Simulation summary

We ran r2SCAN+rVV10 on Pd/Pd(1 ML)/Ru(0001) with the overlayer pseudomorphic, single adatom (remark: this method missed its lab check on metal adatoms; the added element's arrangement is assumed) and found that its adsorption energy from the free atom (negative if bound) is -3.124 eV.
We ran PBEsol on a single Mg adatom on the Mg(0001) surface (remark: the same calculation in r2SCAN+rVV10 missed its lab check on metal adatoms) and found that its adsorption energy from the free atom (negative if bound) is -0.819 eV.
When a single Ru atom adsorbed on a pseudomorphic Mo bilayer on W(110) is calculated with RPBE (remark: the same calculation in r2SCAN+rVV10 missed its lab check on metal adatoms; the added element's arrangement is assumed), the adsorption energy from the free atom (negative if bound) is -5.715 eV.
We ran RPBE on a single rhodium adatom on rhodium (111) with manganese on a quarter of the top-layer lattice sites (remark: the same calculation in r2SCAN+rVV10 missed its lab check on metal adatoms; the added element's arrangement is assumed) and found that its adsorption energy from the free atom (negative if bound) is -3.757 eV.
When Mo_1 on Pt(111) is calculated with RPBE (remark: the same calculation in r2SCAN+rVV10 missed its lab check on metal adatoms), the adsorption energy from the free atom (negative if bound) is -4.302 eV.
We ran PBEsol on an adsorbed Cu monomer on Mo(110) with a quarter monolayer of Cu alloyed into the top layer (remark: the same calculation in r2SCAN+rVV10 missed its lab check on metal adatoms; the added element's arrangement is assumed) and found that its adsorption energy from the free atom (negative if bound) is -3.778 eV.
We ran r2SCAN+rVV10 on one F adatom on pristine θ-TaN(0001) with Ta termination (remark: not checked against measurements; the program warned about an electronic state; the slab's magnetism may be an artefact) and found that its adsorption energy from the free atom (negative if bound) is -6.107 eV.
When a single Ir adatom on Ir(111) with Si in a quarter of its top layer is calculated with PBEsol (remark: the same calculation in r2SCAN+rVV10 missed its lab check on metal adatoms; the added element's arrangement is assumed), the adsorption energy from the free atom (negative if bound) is -6.944 eV.
We ran r2SCAN+rVV10 on a single copper adatom on copper (111) with silver on a quarter of the top-layer lattice sites (remark: this method missed its lab check on metal adatoms; the added element's arrangement is assumed) and found that its adsorption energy from the free atom (negative if bound) is -3.348 eV.
We ran rev-vdW-DF2 on a single Cu adatom on bare α-quartz SiO2(0001), closed by siloxane bridges (remark: the same calculation in r2SCAN+rVV10 missed its lab check on metal adatoms) and found that its adsorption energy from the free atom (negative if bound) is -0.133 eV.
When Mo/Mo(1 ML)/Ta(110) with the overlayer pseudomorphic, single adatom is calculated with PBEsol (remark: the same calculation in r2SCAN+rVV10 missed its lab check on metal adatoms; the added element's arrangement is assumed), the adsorption energy from the free atom (negative if bound) is -5.791 eV.
When a single molybdenum adatom on Co(0001) whose surface layer is a quarter Ga is calculated with RPBE (remark: the same calculation in r2SCAN+rVV10 missed its lab check on metal adatoms; the added element's arrangement is assumed), the adsorption energy from the free atom (negative if bound) is -3.218 eV.
We ran PBEsol on Ru_1 on Ti(0001) (remark: the same calculation in r2SCAN+rVV10 missed its lab check on metal adatoms; the program warned about an electronic state) and found that its adsorption energy from the free atom (negative if bound) is -7.965 eV.
We ran rev-vdW-DF2 on a C monomer on bare TiC(100) (remark: not checked against measurements) and found that its adsorption energy from the free atom (negative if bound) is -6.831 eV.
When a single H adatom on clean tetragonal W2N(001) (β-Mo2N structure) is calculated with RPBE (remark: not checked against measurements; the surface is metastable, as it has a lower form), the adsorption energy from the free atom (negative if bound) is -2.829 eV.
When a single Y adatom supported on a MoS2 monolayer sheet is calculated with PBEsol (remark: the same calculation in r2SCAN+rVV10 missed its lab check on metal adatoms), the adsorption energy from the free atom (negative if bound) is -2.709 eV.
When Ru_1 on Ag(100) is calculated with PBEsol (remark: the same calculation in r2SCAN+rVV10 missed its lab check on metal adatoms), the adsorption energy from the free atom (negative if bound) is -3.608 eV.
When a lone Rh adatom on W-terminated WC(0001) with nothing else adsorbed is calculated with RPBE (remark: the same calculation in r2SCAN+rVV10 missed its lab check on metal adatoms), the adsorption energy from the free atom (negative if bound) is -5.334 eV.
When a Mo monomer on bare TaC(100) is calculated with RPBE (remark: the same calculation in r2SCAN+rVV10 missed its lab check on metal adatoms), the adsorption energy from the free atom (negative if bound) is -2.761 eV.
When a single Ru adatom on bare β-Si3N4(0001) is calculated with PBEsol (remark: the same calculation in r2SCAN+rVV10 missed its lab check on metal adatoms; the surface is metastable, as it has a lower form), the adsorption energy from the free atom (negative if bound) is -6.132 eV.